{"formula": "clean Ir(111)", "case": "surface Ir atom (bonded to 9 Ir, and to Ru of the adsorbate; level with the adsorbate-free surface's top heavy atom; one of 3 alike) beside intact adsorbed RuCp2, coverage 0.98 per nm²", "xc": "r²SCAN ΔSCF on r²SCAN+rVV10 geometries", "remark": "its lab check passed, but had no case like this; partly dissociated, with a bond stretched by over 18%; at best metastable, as a reacted form is lower", "BE(Ir 4f7/2) relative to the Fermi edge with single-line experimental calibration [eV]": 60.47, "binding energy offset of the iridium 4f7/2 photoemission peak from the substrate's own peak [eV]": -0.34, "initial-state contribution to the Ir 4f7/2 core-level shift relative to the substrate peak [eV]": -0.33, "final-state (screening) contribution to the Ir 4f7/2 binding energy shift from the substrate line [eV]": -0.01}